Computed values

At the DFT (PBEsol) level, Mn substituting for Sn in Pd5SnSe (P4/mmm) (1 in 4) shows a ΔE$_{sub}$ of 1.01 eV.
According to LAK, Ge substituting for As (site 1 of 2) in Ga2Al2As3Sb (Cmm2) (1 in 12) (remark: doubtful: it includes the strain energy of another functional's geometry) has a ΔE$_{sub}$ of 1.62 eV.